DFT results

Si3Ge (P-4m2) with V on 6.25% of the Ge sites (7.5×10²⁰ cm⁻³), ordered alloy, periodic array of neutral dopants, at the undoped r2SCAN lattice, no spin-orbit coupling by HSE06 on r2SCAN geometries (remark: not checked against measurements) => mean energy of the third-lowest minority-spin V d level in the conduction band (above the valence band edge) 2.50 eV, bottom of the third-lowest minority-spin V d level in the conduction band (above the valence band edge) 2.47 eV, top of the third-lowest minority-spin V d level in the conduction band (above the valence band edge) 2.57 eV, filling of the third-lowest minority-spin V d level in the conduction band 0.0 %, share on V of the third-lowest minority-spin V d level in the conduction band 44 %